Calculated properties

rhombohedral Mg3LaSb3 (R-3) by r2SCAN with spin-orbit coupling => VBM spin splitting (r2SCAN) 0.000 meV, valence-band-edge Rashba constant calculated with r²SCAN 0.00 eV Å, r2SCAN spin splitting at the conduction band minimum 0.000 meV, r²SCAN conduction-band-edge Rashba constant 0.00 eV Å, ΔE_valley (VBM, r2SCAN) 0.000 meV
orthorhombic Bi2MgSrCs2 (Pmc2_1) by r2SCAN with spin-orbit coupling => VBM spin splitting (r2SCAN) 9 meV, valence-band-edge Rashba constant calculated with r²SCAN 0.50 eV Å, fraction of the valence-band-edge spin texture along a single axis (r2SCAN) 100 %, overall single-axis fraction of the VBM spin texture (r2SCAN) 99 %, r2SCAN spin splitting at the conduction band minimum 15 meV
orthorhombic Pb4TlCs3 (Cmcm) by r2SCAN with spin-orbit coupling => VBM spin splitting (r2SCAN) 0.000 meV, valence-band-edge Rashba constant calculated with r²SCAN 0.00 eV Å, r2SCAN spin splitting at the conduction band minimum 0.000 meV, r²SCAN conduction-band-edge Rashba constant 0.00 eV Å, ΔE_valley (VBM, r2SCAN) 0.000 meV
cubic perovskite rubidium lead trichloride by r2SCAN with spin-orbit coupling => VBM spin splitting (r2SCAN) 0.000 meV, valence-band-edge Rashba constant calculated with r²SCAN 0.00 eV Å, conduction-band split-off energy (r2SCAN) 1.734 eV, r2SCAN spin splitting at the conduction band minimum 0.000 meV, r²SCAN conduction-band-edge Rashba constant 0.00 eV Å
tetragonal Pb9Cs4 (I4mm) by r2SCAN with spin-orbit coupling => VBM spin splitting (r2SCAN) 0.000 meV, valence-band-edge Rashba constant calculated with r²SCAN 0.04 eV Å, r2SCAN spin splitting at the conduction band minimum 33 meV, r²SCAN conduction-band-edge Rashba constant 0.20 eV Å, fraction of the CBM spin texture along a single axis (r2SCAN) 50 %
cubic diphosphorus triselenide (I2_13) by r2SCAN with spin-orbit coupling => VBM spin splitting (r2SCAN) 93 meV, r2SCAN spin splitting at the conduction band minimum 34 meV, ΔE_valley (VBM, r2SCAN) 0.000 meV
monoclinic PdICl (Pc) by r2SCAN with spin-orbit coupling => VBM spin splitting (r2SCAN) 42 meV, valence-band-edge Rashba constant calculated with r²SCAN 0.42 eV Å, fraction of the valence-band-edge spin texture along a single axis (r2SCAN) 83 %, overall single-axis fraction of the VBM spin texture (r2SCAN) 82 %, r2SCAN spin splitting at the conduction band minimum 21 meV
rhombohedral Rb3Sb7 (R3m) by r2SCAN with spin-orbit coupling => VBM spin splitting (r2SCAN) 6 meV, valence-band-edge Rashba constant calculated with r²SCAN 0.27 eV Å, fraction of the valence-band-edge spin texture along a single axis (r2SCAN) 88 %, overall single-axis fraction of the VBM spin texture (r2SCAN) 61 %, r2SCAN spin splitting at the conduction band minimum 5 meV
orthorhombic PbZn2Na2K2Ge (Pmmn) by r2SCAN with spin-orbit coupling => VBM spin splitting (r2SCAN) 0.000 meV, valence-band-edge Rashba constant calculated with r²SCAN 0.00 eV Å, r2SCAN spin splitting at the conduction band minimum 0.000 meV, r²SCAN conduction-band-edge Rashba constant 0.00 eV Å, ΔE_valley (VBM, r2SCAN) 0.000 meV
cubic Hg3Te2I2 (I2_13) by r2SCAN with spin-orbit coupling => VBM spin splitting (r2SCAN) 39 meV, r2SCAN spin splitting at the conduction band minimum 1 meV, ΔE_valley (VBM, r2SCAN) 39 meV
Ra2AcBiO6 (Fm-3m) by r2SCAN with spin-orbit coupling => VBM spin splitting (r2SCAN) 0.000 meV, valence-band-edge Rashba constant calculated with r²SCAN 0.00 eV Å, r2SCAN spin splitting at the conduction band minimum 0.000 meV, r²SCAN conduction-band-edge Rashba constant 0.00 eV Å, ΔE_valley (VBM, r2SCAN) 0.000 meV
orthorhombic Pb2BrCl3 (Pmn2_1) by r2SCAN with spin-orbit coupling => VBM spin splitting (r2SCAN) 23 meV, valence-band-edge Rashba constant calculated with r²SCAN 0.16 eV Å, r2SCAN spin splitting at the conduction band minimum 61 meV, r²SCAN conduction-band-edge Rashba constant 0.40 eV Å, fraction of the CBM spin texture along a single axis (r2SCAN) 98 %
rhombohedral PbHfB2O6 (R-3) by r2SCAN with spin-orbit coupling => VBM spin splitting (r2SCAN) 0.000 meV, valence-band-edge Rashba constant calculated with r²SCAN 0.00 eV Å, r2SCAN spin splitting at the conduction band minimum 0.000 meV, r²SCAN conduction-band-edge Rashba constant 0.00 eV Å, ΔE_valley (VBM, r2SCAN) 0.000 meV
KInSn2 (P212121) by r2SCAN with spin-orbit coupling => VBM spin splitting (r2SCAN) 244 meV, r2SCAN spin splitting at the conduction band minimum 49 meV, ΔE_valley (VBM, r2SCAN) 244 meV
cinnabar-type mercury telluride by r2SCAN with spin-orbit coupling => VBM spin splitting (r2SCAN) 48 meV, valence-band-edge Rashba constant calculated with r²SCAN 0.60 eV Å, fraction of the valence-band-edge spin texture along a single axis (r2SCAN) 42 %, overall single-axis fraction of the VBM spin texture (r2SCAN) 42 %, r2SCAN spin splitting at the conduction band minimum 3 meV
CaMg2N2 (P-3m1) by r2SCAN with spin-orbit coupling => VBM spin splitting (r2SCAN) 0.000 meV, valence-band-edge Rashba constant calculated with r²SCAN 0.00 eV Å, r2SCAN spin splitting at the conduction band minimum 0.000 meV, r²SCAN conduction-band-edge Rashba constant 0.00 eV Å, ΔE_valley (VBM, r2SCAN) 0.000 meV
CsIrSe2 (R-3m) by r2SCAN with spin-orbit coupling => VBM spin splitting (r2SCAN) 0.000 meV, valence-band-edge Rashba constant calculated with r²SCAN 0.00 eV Å, r2SCAN spin splitting at the conduction band minimum 0.000 meV, r²SCAN conduction-band-edge Rashba constant 0.00 eV Å, ΔE_valley (VBM, r2SCAN) 0.000 meV
K2PdI6 (I4/m) by r2SCAN with spin-orbit coupling => VBM spin splitting (r2SCAN) 0.000 meV, valence-band-edge Rashba constant calculated with r²SCAN 0.00 eV Å, r2SCAN spin splitting at the conduction band minimum 0.000 meV, r²SCAN conduction-band-edge Rashba constant 0.00 eV Å, ΔE_valley (VBM, r2SCAN) 0.000 meV
rhombohedral Pb2SrTeO6 (R-3) by r2SCAN with spin-orbit coupling => VBM spin splitting (r2SCAN) 0.000 meV, valence-band-edge Rashba constant calculated with r²SCAN 0.00 eV Å, r2SCAN spin splitting at the conduction band minimum 0.000 meV, r²SCAN conduction-band-edge Rashba constant 0.00 eV Å, ΔE_valley (VBM, r2SCAN) 0.000 meV
monoclinic lithium yttrium iodide (C2) by r2SCAN with spin-orbit coupling => VBM spin splitting (r2SCAN) 0.000 meV, valence-band-edge Rashba constant calculated with r²SCAN 0.03 eV Å, r2SCAN spin splitting at the conduction band minimum 0.000 meV, r²SCAN conduction-band-edge Rashba constant 0.01 eV Å, ΔE_valley (VBM, r2SCAN) 0.000 meV
monoclinic AuCuLa2Se4 (P2/c) by r2SCAN with spin-orbit coupling => VBM spin splitting (r2SCAN) 0.000 meV, valence-band-edge Rashba constant calculated with r²SCAN 0.00 eV Å, r2SCAN spin splitting at the conduction band minimum 0.000 meV, r²SCAN conduction-band-edge Rashba constant 0.00 eV Å, ΔE_valley (VBM, r2SCAN) 0.000 meV
monoclinic BiY3S6 (Pm) by r2SCAN with spin-orbit coupling => VBM spin splitting (r2SCAN) 1 meV, valence-band-edge Rashba constant calculated with r²SCAN 0.03 eV Å, r2SCAN spin splitting at the conduction band minimum 31 meV, r²SCAN conduction-band-edge Rashba constant 0.39 eV Å, fraction of the CBM spin texture along a single axis (r2SCAN) 88 %
trigonal Al5Bi2Se8Br5 (P3m1) by r2SCAN with spin-orbit coupling => VBM spin splitting (r2SCAN) 2 meV, r2SCAN spin splitting at the conduction band minimum 0.000 meV, r²SCAN conduction-band-edge Rashba constant 0.01 eV Å, ΔE_valley (VBM, r2SCAN) 0.000 meV
tetragonal Sn2Pd2NbY (I-42d) by r2SCAN with spin-orbit coupling => VBM spin splitting (r2SCAN) 15 meV, r2SCAN spin splitting at the conduction band minimum 5 meV, r²SCAN conduction-band-edge Rashba constant 0.20 eV Å, fraction of the CBM spin texture along a single axis (r2SCAN) 50 %, r²SCAN-calculated overall uniaxial share of spin polarisation at the conduction band edge 50 %